Simulation summary

According to r²SCAN+rVV10, hexagonal K6CdTe4 (P63mc) has an ab-plane hole mass of 3.2 m₀ and a hole effective mass along the c axis of 0.49 m₀.

According to r²SCAN+rVV10, monoclinic C5H3NO5 (C2/c) has a C 2p orbital occupancy per atom of 2.4, a centroid of the occupied C 2p PDOS (E_VBM = 0) of -4.86 eV, a H 1s orbital occupancy per atom of 0.6, a centroid of the occupied H 1s PDOS (E_VBM = 0) of -6.55 eV, an O 2p orbital occupancy per atom of 4.4 and a centroid of the occupied O 2p PDOS (E_VBM = 0) of -3.90 eV.

At the r2SCAN level, rhombohedral SrMgAg4Zn2 (R-3m) shows a bare plasma frequency ω_pl of 6.49 eV, a Fermi velocity v_F (rms) of 9.37 ×10⁵ m/s, an electrical resistivity times electron MFP of 11.6 ×10⁻¹⁶ Ω m², a minimum plasma frequency of 4.80 eV, a maximum plasma frequency of 7.18 eV and a resistivity–mean free path product along the best axis of 9.69 ×10⁻¹⁶ Ω m².

According to r2SCAN, tetragonal ordered TiCo2Ga0.5Al0.5 (P4/mmm) has a 11 component of the elastic stiffness tensor in Voigt notation of 338 GPa, a 12 component of the elastic stiffness tensor in Voigt notation of 68.8 GPa, a 13 component of the elastic stiffness tensor in Voigt notation of 119 GPa, a 33 component of the elastic stiffness tensor in Voigt notation of 285 GPa, a 44 component of the elastic stiffness tensor in Voigt notation of 140 GPa and a 66 component of the elastic stiffness tensor in Voigt notation of 101 GPa.

According to r2SCAN, CoIr4 (I4/m) has a volume of 14 A^3/atom.

According to r²SCAN+rVV10, Hg2TlBr (Cmcm) has an ε_2 at 0.5 eV excluding the intraband (Drude) term of 0.52, an ε_2 at 0.75 eV excluding the intraband (Drude) term of 0.43, an ε_2 at 1 eV excluding the intraband (Drude) term of 0.22, an ε_2 at 1.25 eV excluding the intraband (Drude) term of 0.11, an ε_2 at 1.5 eV excluding the intraband (Drude) term of 1.3 and an ε_2 at 2 eV excluding the intraband (Drude) term of 5.2.

At the r²SCAN+rVV10 level, rhombohedral LaYTe2 (R3m) shows a shortest Y–Te bond length of 3.02 Å and a shortest La–Te bond length of 3.20 Å.

According to r2SCAN, monoclinic NaMoO3F (P21/m) has an energy separation ΔE to the next valence band of 0.00 eV.